{"formula": "YCu5Te", "sg": "P4/mmm", "case": "on the lattice of YPd5Te", "xc": "LDA", "average DOS within approximately ±0.2 eV of the Fermi level [states/eV per atom]": 0.445}